Simulation summary

- MnCo2In3 in Cmmm, #65: DFT-PBEsol polycrystalline longitudinal sound velocity 4.639 km s⁻¹, aggregate shear-wave velocity VS 2.449 km s⁻¹, elastic-constant Debye temperature TD 314.5 K
- Mg4SiGeO8 in F-43m: rigid-ion Morse (force field) polycrystalline longitudinal sound velocity 8.729 km s⁻¹, aggregate shear-wave velocity VS 4.816 km s⁻¹, elastic-constant Debye temperature TD 740.6 K
- AlGa3As2Sb2 in C2, #5: MACE-MPA-0 (machine-learned potential) polycrystalline longitudinal sound velocity 4.309 km s⁻¹, aggregate shear-wave velocity VS 2.407 km s⁻¹, elastic-constant Debye temperature TD 267.5 K
- Li2Ba2ZrSe4S in Cm, #8: DFT-PBEsol polycrystalline longitudinal sound velocity 3.774 km s⁻¹, aggregate shear-wave velocity VS 2.126 km s⁻¹, elastic-constant Debye temperature TD 241.1 K
- La2Rh4NiPdB2 in I4/mmm, #139: HSE12 polycrystalline longitudinal sound velocity 5.158 km s⁻¹, aggregate shear-wave velocity VS 2.553 km s⁻¹, elastic-constant Debye temperature TD 345.3 K
- MgPdZn in Amm2, #38: DFT-PBEsol polycrystalline longitudinal sound velocity 4.780 km s⁻¹, aggregate shear-wave velocity VS 2.526 km s⁻¹, elastic-constant Debye temperature TD 340.2 K
- Mg2InHf3Ir6 in Immm: DFT-PBEsol polycrystalline longitudinal sound velocity 4.580 km s⁻¹, aggregate shear-wave velocity VS 2.432 km s⁻¹, elastic-constant Debye temperature TD 320.3 K
- Nb2Ni3Pt in C2, #5: DFT-PBEsol polycrystalline longitudinal sound velocity 5.428 km s⁻¹, aggregate shear-wave velocity VS 2.617 km s⁻¹, elastic-constant Debye temperature TD 368.4 K
- Al3BSb2As2 in Amm2, #38: DFT-PBEsol polycrystalline longitudinal sound velocity 5.171 km s⁻¹, aggregate shear-wave velocity VS 2.891 km s⁻¹, elastic-constant Debye temperature TD 335.6 K
- Ta3GeAs5 in C2, #5: DFT (r2SCAN) polycrystalline longitudinal sound velocity 4.460 km s⁻¹, aggregate shear-wave velocity VS 2.139 km s⁻¹, elastic-constant Debye temperature TD 280.5 K
- Zn4Sn3GeN8 in P1, #1: DFT-PBEsol polycrystalline longitudinal sound velocity 6.220 km s⁻¹, aggregate shear-wave velocity VS 3.349 km s⁻¹, elastic-constant Debye temperature TD 475.3 K
- InGaAl2AsPSb2 in P1, #1: MACE-MPA-0 (machine-learned potential) polycrystalline longitudinal sound velocity 4.549 km s⁻¹, aggregate shear-wave velocity VS 2.447 km s⁻¹, elastic-constant Debye temperature TD 270.7 K
- MgWF6 in Fm-3m: DFT (LDA) polycrystalline longitudinal sound velocity 5.573 km s⁻¹, aggregate shear-wave velocity VS 2.674 km s⁻¹, elastic-constant Debye temperature TD 366.3 K
- TaNbWZn in I4/mmm, #139: hybrid DFT (HSE06) polycrystalline longitudinal sound velocity 4.965 km s⁻¹, aggregate shear-wave velocity VS 2.706 km s⁻¹, elastic-constant Debye temperature TD 353.2 K
- CsRb3Pd2Te4 in C2, #5: DFT-PBEsol polycrystalline longitudinal sound velocity 2.482 km s⁻¹, aggregate shear-wave velocity VS 1.157 km s⁻¹, elastic-constant Debye temperature TD 118.6 K
- Cu3InC in Pm-3m, #221: SevenNet-l3i5 (machine-learned potential) polycrystalline longitudinal sound velocity 4.522 km s⁻¹, aggregate shear-wave velocity VS 1.496 km s⁻¹, elastic-constant Debye temperature TD 214.3 K
- Sc3Zr3Ru3CuPt2 in Imm2: DFT-PBEsol polycrystalline longitudinal sound velocity 4.868 km s⁻¹, aggregate shear-wave velocity VS 2.209 km s⁻¹, elastic-constant Debye temperature TD 289.1 K
- GeC3 in Imm2: DFT-PBEsol polycrystalline longitudinal sound velocity 10.46 km s⁻¹, aggregate shear-wave velocity VS 6.673 km s⁻¹, elastic-constant Debye temperature TD 1066 K
- HfZrMoAu in F-43m, #216: PET-OMat-S (machine-learned potential) polycrystalline longitudinal sound velocity 4.268 km s⁻¹, aggregate shear-wave velocity VS 2.081 km s⁻¹, elastic-constant Debye temperature TD 261.0 K
- HfRuTe in F-43m: DFT-PBEsol polycrystalline longitudinal sound velocity 4.709 km s⁻¹, aggregate shear-wave velocity VS 2.424 km s⁻¹, elastic-constant Debye temperature TD 296.4 K
- Ta2Nb2Au in C2/m, #12: DFT-PBEsol polycrystalline longitudinal sound velocity 4.475 km s⁻¹, aggregate shear-wave velocity VS 2.116 km s⁻¹, elastic-constant Debye temperature TD 273.1 K
- Ta5Rh in Cmmm, #65: DFT-PBEsol polycrystalline longitudinal sound velocity 4.422 km s⁻¹, aggregate shear-wave velocity VS 2.102 km s⁻¹, elastic-constant Debye temperature TD 274.6 K
- La4Zr4Bi3Pb in I4mm, #107: DFT-PBEsol polycrystalline longitudinal sound velocity 3.549 km s⁻¹, aggregate shear-wave velocity VS 1.788 km s⁻¹, elastic-constant Debye temperature TD 195.5 K
- SrYSi2 in Amm2, #38: DFT-PBEsol polycrystalline longitudinal sound velocity 5.535 km s⁻¹, aggregate shear-wave velocity VS 3.335 km s⁻¹, elastic-constant Debye temperature TD 382.4 K
- Ti3FeIrGa3 in P-6, #174: DFT-PBEsol polycrystalline longitudinal sound velocity 5.541 km s⁻¹, aggregate shear-wave velocity VS 3.013 km s⁻¹, elastic-constant Debye temperature TD 408.5 K
- Mn5Pt in Cmmm, #65: DFT-PBEsol (remark: doubtful) polycrystalline longitudinal sound velocity 5.722 km s⁻¹, aggregate shear-wave velocity VS 3.475 km s⁻¹, elastic-constant Debye temperature TD 502.8 K
- ScSb2SeS3Br in Cm, #8: DFT-PBEsol polycrystalline longitudinal sound velocity 3.482 km s⁻¹, aggregate shear-wave velocity VS 2.055 km s⁻¹, elastic-constant Debye temperature TD 236.3 K
- SnSi4Ge2C in Cm, #8: DFT-PBEsol polycrystalline longitudinal sound velocity 6.046 km s⁻¹, aggregate shear-wave velocity VS 3.388 km s⁻¹, elastic-constant Debye temperature TD 420.9 K
- Y2CuAl in Fm-3m, #225: PET-OMat-S (machine-learned potential) polycrystalline longitudinal sound velocity 4.539 km s⁻¹, aggregate shear-wave velocity VS 2.398 km s⁻¹, elastic-constant Debye temperature TD 281.7 K
- NaCl-type ScSb: PET-OMAD-S (machine-learned potential) polycrystalline longitudinal sound velocity 4.533 km s⁻¹, aggregate shear-wave velocity VS 2.533 km s⁻¹, elastic-constant Debye temperature TD 289.3 K
- MgHg3Ir2Cu6 in R3m, #160: DFT-PBEsol polycrystalline longitudinal sound velocity 4.011 km s⁻¹, aggregate shear-wave velocity VS 1.874 km s⁻¹, elastic-constant Debye temperature TD 256.2 K
- InAl3P3Sb in Pmm2: SG4 polycrystalline longitudinal sound velocity 5.753 km s⁻¹, aggregate shear-wave velocity VS 3.116 km s⁻¹, elastic-constant Debye temperature TD 361.8 K